Relaxed structures from a DFT study of these cases:
- tetrakis(tert-butoxo)hafnium adsorbed on TiN(111), with a full layer of NH in the places of the next N
- the reaction N-H* + Hf(OtBu)4 → N-Hf(OtBu)3* + tBuOH (Hf(OtBu)4 = tetrakis(tert-butoxo)hafnium) on TiN(111), with a full layer of NH in the places of the next N

They can include metastable forms and reference structures, such as a clean host or a free molecule. Learned potentials proposed many of the starting structures, and made any amorphous part.

A slab (C12H45HfN76O22Ti76), relaxed in r2SCAN+rVV10 with the first 76 atoms held:
232
Lattice="13.0203 0 0 -6.5102 11.2759 0 0 0 32.5" pbc="T T F"
O 1.713 0.198 6
O 6.853 0.791 6
O 11.992 1.385 6
O 4.112 1.978 6
O 9.251 2.572 6
O 1.371 3.165 6
O 6.51 3.759 6
O -1.371 4.352 6
O 3.769 4.946 6
O 8.909 5.539 6
O 1.028 6.133 6
O 6.168 6.726 6
O -1.713 7.319 6
O 3.426 7.913 6
O -4.454 8.506 6
O 0.685 9.1 6
O 5.825 9.693 6
O -2.056 10.287 6
O 3.084 10.88 6
Ti 3.426 0.396 6.95
Ti 8.566 0.989 6.95
Ti 0.685 1.583 6.95
Ti 5.825 2.176 6.95
Ti 10.964 2.769 6.95
Ti 3.084 3.363 6.95
Ti 8.223 3.957 6.95
Ti 0.343 4.55 6.95
Ti 5.482 5.143 6.95
Ti -2.399 5.737 6.95
Ti 2.741 6.33 6.95
Ti 7.881 6.924 6.95
Ti 0 7.517 6.95
Ti 5.14 8.111 6.95
Ti -2.741 8.704 6.95
Ti 2.398 9.298 6.95
Ti -5.482 9.891 6.95
Ti -0.343 10.485 6.95
Ti 4.797 11.078 6.95
N 0 0 8.17
N 5.14 0.594 8.17
N 10.279 1.187 8.17
N 2.399 1.78 8.17
N 7.538 2.374 8.17
N -0.343 2.967 8.17
N 4.797 3.561 8.17
N 9.937 4.154 8.17
N 2.056 4.748 8.17
N 7.195 5.341 8.17
N -0.685 5.935 8.17
N 4.454 6.528 8.17
N -3.426 7.122 8.17
N 1.713 7.715 8.17
N 6.853 8.309 8.17
N -1.028 8.902 8.17
N 4.112 9.495 8.17
N -3.769 10.089 8.17
N 1.371 10.682 8.17
Ti 1.713 0.198 9.389
Ti 6.853 0.791 9.389
Ti 11.992 1.385 9.389
Ti 4.112 1.978 9.389
Ti 9.251 2.572 9.389
Ti 1.371 3.165 9.389
Ti 6.51 3.759 9.389
Ti -1.371 4.352 9.389
Ti 3.769 4.946 9.389
Ti 8.909 5.539 9.389
Ti 1.028 6.133 9.389
Ti 6.168 6.726 9.389
Ti -1.713 7.319 9.389
Ti 3.426 7.913 9.389
Ti -4.454 8.506 9.389
Ti 0.685 9.1 9.389
Ti 5.825 9.693 9.389
Ti -2.056 10.287 9.389
Ti 3.084 10.88 9.389
N 3.429 0.396 10.614
N 8.565 0.985 10.611
N 0.683 1.587 10.61
N 5.829 2.175 10.611
N 10.965 2.768 10.609
N 3.091 3.361 10.608
N 8.228 3.959 10.607
N 0.345 4.549 10.609
N 5.484 5.144 10.61
N -2.398 5.739 10.612
N 2.743 6.326 10.608
N 7.88 6.926 10.609
N -0.003 7.514 10.612
N 5.135 8.11 10.605
N -2.745 8.708 10.611
N 2.396 9.294 10.613
N -5.485 9.89 10.61
N -0.344 10.482 10.611
N 4.797 11.077 10.608
Ti 0 0.004 11.832
Ti 5.15 0.597 11.825
Ti 10.278 1.176 11.833
Ti 2.4 1.784 11.832
Ti 7.549 2.383 11.817
Ti -0.351 2.979 11.843
Ti 4.808 3.556 11.84
Ti 9.948 4.156 11.842
Ti 2.069 4.742 11.824
Ti 7.203 5.342 11.833
Ti -0.685 5.916 11.835
Ti 4.453 6.532 11.833
Ti -3.438 7.13 11.829
Ti 1.718 7.699 11.82
Ti 6.837 8.302 11.814
Ti -1.034 8.899 11.831
Ti 4.114 9.496 11.831
Ti -3.782 10.095 11.835
Ti 1.367 10.678 11.836
N 11.986 1.386 13.047
N 9.252 2.564 13.044
N 1.373 3.174 13.045
N 6.521 3.753 13.049
N 8.912 5.543 13.045
N 1.022 6.136 13.048
N 6.174 6.73 13.048
N -1.724 7.317 13.041
N 3.428 7.91 13.048
N 0.681 9.093 13.048
N 5.827 9.692 13.048
N 1.71 0.207 13.05
N 6.847 0.777 13.052
N 4.113 1.977 13.052
N -1.37 4.352 13.069
N 3.768 4.947 13.051
N -4.441 8.508 13.05
N -2.056 10.288 13.052
N 3.086 10.879 13.052
Ti 0.697 1.57 14.242
Ti 8.206 3.949 14.242
Ti -2.408 5.748 14.249
Ti 3.423 0.405 14.277
Ti 8.571 0.984 14.287
Ti 5.828 2.173 14.285
Ti 10.954 2.752 14.259
Ti 3.082 3.371 14.293
Ti 0.364 4.552 14.259
Ti 5.484 5.143 14.267
Ti 2.745 6.324 14.293
Ti 7.894 6.923 14.292
Ti -0.013 7.568 14.29
Ti 5.147 8.109 14.287
Ti 2.409 9.294 14.264
Ti -5.479 9.892 14.268
Ti 4.79 11.085 14.297
Ti -2.682 8.705 14.383
Ti -0.364 10.432 14.376
N 0.001 0.012 15.345
N 4.805 3.561 15.349
N 7.207 5.336 15.343
N 1.714 7.705 15.344
N -1.018 8.883 15.287
N 5.138 0.603 15.36
N 10.275 1.184 15.352
N 2.388 1.786 15.355
N 7.548 2.38 15.353
N -0.368 3.021 15.44
N 9.991 4.147 15.438
N 2.062 4.745 15.352
N -0.722 5.885 15.445
N 4.462 6.527 15.352
N -3.433 7.115 15.356
N 6.854 8.312 15.352
N 4.114 9.491 15.353
N -3.78 10.098 15.353
N 1.381 10.681 15.354
H -0.054 2.436 16.219
H 9.332 4.163 16.22
H -0.453 6.495 16.223
H 5.117 0.588 16.375
H 10.323 1.333 16.357
H 2.409 1.79 16.37
H 7.538 2.35 16.368
H 4.793 3.579 16.364
H 1.907 4.725 16.357
H 7.107 5.345 16.352
H 4.47 6.512 16.367
H -3.321 6.996 16.36
H 1.741 7.8 16.353
H 6.87 8.33 16.366
H 4.098 9.484 16.368
H -3.761 10.091 16.368
H 1.406 10.663 16.369
H 6.552 11.196 16.354
Hf -1.37 4.354 17.057
H 11.396 0.003 17.63
H 2.499 6.319 17.592
H 8.012 6.755 17.623
H 0.613 1.162 17.818
H 7.89 4.242 17.838
H 0.332 7.663 17.796
O 11.383 2.642 18.022
O 0.23 4.971 18.041
O -2.72 5.429 18.025
C 11.157 0.34 18.642
C 2.344 5.948 18.607
C 8.437 6.809 18.627
H 10.072 0.454 18.716
H 2.792 4.952 18.679
H -3.928 7.683 18.673
C 0.343 1.533 18.811
C 8.339 4.306 18.833
C 0.203 7.253 18.802
C 11.844 1.673 18.941
H 0.816 2.507 18.95
C 9.234 5.543 18.944
C 0.852 5.874 18.935
H 8.935 3.405 18.994
H -0.87 7.176 18.988
H 2.863 6.611 19.304
H 7.623 6.948 19.343
H 4.963 10.845 19.349
H 0.636 7.961 19.512
H 0.741 0.833 19.55
H 7.53 4.334 19.567
C 11.494 2.121 20.359
C 0.673 5.359 20.363
C -3.222 5.639 20.36
H -2.57 6.51 20.447
H 10.414 2.246 20.458
H 1.113 4.365 20.463
H -1.043 3.072 20.579
H -2.643 4.745 20.593
H -0.387 5.299 20.608
H 11.824 1.384 21.096
H 8.996 5.734 21.096
H 1.157 6.024 21.082

A slab (C12H45HfN76O22Ti76), relaxed in r2SCAN+rVV10 with the first 76 atoms held:
232
Lattice="13.0203 0 0 -6.5102 11.2759 0 0 0 32.5" pbc="T T F"
O 1.713 0.198 6
O 6.853 0.791 6
O 11.992 1.385 6
O 4.112 1.978 6
O 9.251 2.572 6
O 1.37 3.165 6
O 6.51 3.759 6
O -1.371 4.352 6
O 3.769 4.946 6
O 8.909 5.539 6
O 1.028 6.132 6
O 6.168 6.726 6
O -1.713 7.32 6
O 3.426 7.913 6
O -4.454 8.506 6
O 0.685 9.1 6
O 5.825 9.693 6
O -2.056 10.287 6
O 3.084 10.88 6
Ti 3.426 0.396 6.95
Ti 8.566 0.989 6.95
Ti 0.685 1.583 6.95
Ti 5.825 2.176 6.95
Ti 10.964 2.77 6.95
Ti 3.084 3.363 6.95
Ti 8.223 3.956 6.95
Ti 0.343 4.55 6.95
Ti 5.482 5.143 6.95
Ti -2.398 5.737 6.95
Ti 2.741 6.33 6.95
Ti 7.881 6.924 6.95
Ti 0 7.517 6.95
Ti 5.14 8.111 6.95
Ti -2.741 8.704 6.95
Ti 2.398 9.298 6.95
Ti -5.482 9.891 6.95
Ti -0.343 10.485 6.95
Ti 4.797 11.078 6.95
N 0 0 8.169
N 5.14 0.594 8.169
N 10.279 1.187 8.169
N 2.398 1.78 8.169
N 7.538 2.374 8.169
N -0.343 2.967 8.169
N 4.797 3.561 8.169
N 9.936 4.154 8.169
N 2.056 4.748 8.169
N 7.195 5.341 8.169
N -0.685 5.935 8.169
N 4.454 6.528 8.169
N -3.426 7.122 8.169
N 1.713 7.715 8.169
N 6.853 8.309 8.169
N -1.028 8.902 8.169
N 4.112 9.496 8.169
N -3.769 10.089 8.169
N 1.371 10.682 8.169
Ti 1.713 0.198 9.389
Ti 6.853 0.791 9.389
Ti 11.992 1.385 9.389
Ti 4.112 1.978 9.389
Ti 9.251 2.572 9.389
Ti 1.37 3.165 9.389
Ti 6.51 3.759 9.389
Ti -1.371 4.352 9.389
Ti 3.769 4.946 9.389
Ti 8.909 5.539 9.389
Ti 1.028 6.132 9.389
Ti 6.168 6.726 9.389
Ti -1.713 7.32 9.389
Ti 3.426 7.913 9.389
Ti -4.454 8.506 9.389
Ti 0.685 9.1 9.389
Ti 5.825 9.693 9.389
Ti -2.056 10.287 9.389
Ti 3.084 10.88 9.389
N 3.428 0.396 10.615
N 8.565 0.985 10.612
N 0.684 1.586 10.609
N 5.829 2.176 10.611
N 10.964 2.767 10.608
N 3.092 3.362 10.608
N 8.228 3.959 10.606
N 0.346 4.55 10.608
N 5.484 5.145 10.611
N -2.399 5.74 10.611
N 2.744 6.327 10.608
N 7.879 6.926 10.609
N -0.002 7.514 10.612
N 5.135 8.11 10.608
N -2.745 8.708 10.61
N 2.396 9.294 10.615
N -5.486 9.89 10.611
N -0.343 10.482 10.61
N 4.796 11.076 10.607
Ti -0.001 0.003 11.832
Ti 5.149 0.597 11.825
Ti 10.276 1.177 11.832
Ti 2.4 1.784 11.831
Ti 7.55 2.385 11.817
Ti -0.351 2.979 11.838
Ti 4.808 3.557 11.843
Ti 9.949 4.155 11.839
Ti 2.07 4.741 11.824
Ti 7.202 5.342 11.833
Ti -0.686 5.915 11.834
Ti 4.452 6.531 11.838
Ti -3.438 7.13 11.827
Ti 1.719 7.698 11.821
Ti 6.839 8.303 11.819
Ti -1.034 8.9 11.829
Ti 4.113 9.497 11.836
Ti -3.783 10.094 11.836
Ti 1.366 10.68 11.839
N 1.709 0.206 13.05
N 11.988 1.383 13.042
N 9.254 2.564 13.042
N 1.372 3.176 13.043
N 8.91 5.543 13.042
N 1.023 6.139 13.046
N -1.725 7.313 13.04
N 0.682 9.092 13.049
N 6.848 0.778 13.051
N 4.112 1.978 13.051
N 6.521 3.755 13.05
N -1.37 4.352 13.064
N 3.768 4.946 13.056
N 6.173 6.728 13.052
N 3.425 7.911 13.052
N -4.442 8.509 13.053
N 5.827 9.694 13.052
N -2.056 10.289 13.05
N 3.085 10.879 13.057
Ti 0.694 1.571 14.237
Ti 10.965 2.751 14.246
Ti 8.209 3.952 14.241
Ti 0.36 4.56 14.25
Ti -2.414 5.742 14.246
Ti 3.423 0.407 14.273
Ti 8.575 0.981 14.293
Ti 5.833 2.17 14.28
Ti 3.085 3.372 14.297
Ti 5.488 5.145 14.28
Ti 2.743 6.326 14.298
Ti 7.889 6.923 14.291
Ti -0.015 7.565 14.291
Ti 5.147 8.11 14.288
Ti 2.407 9.289 14.275
Ti -5.482 9.896 14.28
Ti 4.791 11.084 14.301
Ti -2.689 8.704 14.372
Ti -0.37 10.428 14.374
N 10.279 1.185 15.345
N 2.059 4.747 15.345
N -3.434 7.115 15.348
N -1.023 8.881 15.281
N 0.002 0.015 15.353
N 5.138 0.603 15.358
N 2.384 1.788 15.352
N 7.553 2.381 15.352
N -0.376 3.009 15.436
N 4.806 3.558 15.351
N 9.988 4.16 15.437
N 7.209 5.335 15.353
N 4.46 6.528 15.355
N 1.711 7.704 15.355
N 6.853 8.311 15.354
N 4.114 9.49 15.356
N -3.778 10.099 15.353
N 1.376 10.68 15.355
N -0.709 5.882 15.452
H 0.073 2.53 16.222
H 9.356 3.988 16.224
H -0.578 6.54 16.229
H 10.357 1.427 16.33
H 1.831 4.707 16.334
H -3.307 6.943 16.34
H 5.116 0.59 16.373
H 2.409 1.771 16.367
H 7.529 2.353 16.366
H 4.828 3.559 16.365
H 7.187 5.335 16.368
H 4.457 6.518 16.37
H 1.69 7.752 16.369
H 6.869 8.318 16.368
H 4.107 9.496 16.371
H -3.767 10.112 16.368
H 1.366 10.642 16.369
H -6.486 11.274 16.368
Hf -1.37 4.342 17.052
H -2.533 8.438 17.499
H 2.959 3.666 17.632
H 8.937 0.848 17.67
O 10.685 2.845 17.921
H 2.258 6.084 17.868
H 8.423 6.924 17.873
H 11.375 0.282 17.965
O 0.362 4.21 17.991
O -2.153 5.845 18.035
C -2.234 8.194 18.519
C 8.955 1.352 18.638
H 8.221 2.162 18.622
C 2.552 3.469 18.626
H -1.143 8.249 18.554
H 2.204 2.433 18.661
C 11.388 0.802 18.927
C 10.345 1.922 18.93
C 1.386 4.412 18.938
C 1.844 5.87 18.858
C 8.796 6.688 18.874
C -2.698 6.794 18.926
H 0.991 6.533 19.025
H -0.636 1.228 19.077
H 8.49 5.668 19.122
H -2.639 8.947 19.199
H 8.656 0.636 19.408
H 3.354 3.585 19.359
H 2.61 6.088 19.606
H 8.33 7.375 19.584
H 11.195 0.073 19.718
C 10.321 2.633 20.28
H 9.571 3.426 20.263
C 0.857 4.101 20.336
C -2.208 6.497 20.341
H 0.552 3.054 20.393
H -1.123 6.601 20.387
H -1.728 3.081 20.489
H -0.007 4.725 20.561
H -2.472 5.48 20.631
H 10.073 1.939 21.087
H 1.624 4.277 21.093
H -2.648 7.192 21.059
